With r²SCAN, we obtain for RhPdZnIn (Cmm2) a N(E) within ~0.4 eV of EF of 0.313 states/eV per atom and a maximum phonon frequency at Γ (simulation cell) of 210.2 cm-1.